At the PET-OMAD-S+D3(BJ) (machine-learned potential) level, rhombohedral Bi2SSeTe (R3m) shows a softest optical mode frequency at q = 0 (negative if unstable) of 48.30 cm-1. At the DFT (PBEsol) level, tetragonal Co2NBr (P-4m2) shows a softest optical mode frequency at q = 0 (negative if unstable) of 85.75 cm-1. According to PBE+D3(BJ), trigonal Mo2SeTe3 (P3m1) (uniaxial ε_[11-20] = +2%, ε⊥ = 0) has a softest optical mode frequency at q = 0 (negative if unstable) of 28.93 cm-1. According to SevenNet-0 (machine-learned potential), rhombohedral FePd (R-3m) has a softest optical mode frequency at q = 0 (negative if unstable) of 100.1 cm-1. According to PET-OMAD-S (machine-learned potential), rhombohedral AuGaNBr (R3m) has a softest optical mode frequency at q = 0 (negative if unstable) of -61.16 cm-1. At the PET-OMAD-S+D3(BJ) (machine-learned potential) level, monoclinic Cd3Bi2S2Cl8 (C2/m) shows a softest optical mode frequency at q = 0 (negative if unstable) of 20.33 cm-1. According to r2SCAN meta-GGA, a sheet of CuBrCl has a softest optical mode frequency at q = 0 (negative if unstable) of 54.55 cm-1. At the DFT (PBE) level, monoclinic ZrO2 (P21/c) shows a softest optical mode frequency at q = 0 (negative if unstable) of 100.5 cm-1. At the PET-OMat-S (machine-learned potential) level, AgCuSnBi (P3m1) shows a softest optical mode frequency at q = 0 (negative if unstable) of 66.85 cm-1. According to PET-OMat-S+D3(BJ) (machine-learned potential), WMoS4 (P-6m2) (+0.75% biaxial strain in the (0001) plane) has a softest optical mode frequency at q = 0 (negative if unstable) of 25.66 cm-1. At the revPBE+D3(BJ) level, Se (P3121) shows a softest optical mode frequency at q = 0 (negative if unstable) of 136.2 cm-1. At the SevenNet-l3i5 (machine-learned potential) level, tetragonal LuTi2S4I (P4/mmm) shows a softest optical mode frequency at q = 0 (negative if unstable) of 26.62 cm-1.